Compound, Case, Theory, Remark, Solute segregation energy to the lowest-energy site from a substitutional site in bulk W (negative if bound) [eV]
Cu at the coincidence boundary between W (001) and TiN (001), "one solute atom per 0.80 nm², matched at 8:9 surface cells, rotated by 45°, TiN strained by -0.2% and -0.2%", RPBE, "not checked against measurements; an idealized interface, with no sites tried inside the TiN", -2.13
phosphorus solute at the Σ5 (210)[001] coincidence-site-lattice symmetric tilt boundary in bcc tungsten, one solute atom per 0.90 nm², RPBE, the same calculation in r2SCAN missed its lab check; may depend strongly on the coverage, -3.17